According to r2SCAN meta-GGA, Tl<sub>2</sub>MnSnCl<sub>6</sub> (R-3, rhombohedral) (remark: not the ground state) has a hole eff. mass (directional harmonic avg.) of 0.510 m0 and a maximum atom-resolved spin moment of 4.471 μB.